DFT results

Ba3ScTe2S3 (P63/mcm), (11-20) surface by r2SCAN+rVV10 -> surface energy γ 0.63 J/m2
MgI (P-3m1) by rev-vdW-DF2 -> mean atomic volume 36.9 Å³/atom
Sr2Ir5B4 (Fmmm) by r²SCAN -> computed bandgap energy 0.00 eV
BaPtP (P213), (100) surface by r²SCAN -> surface energy γ 0.77 J/m2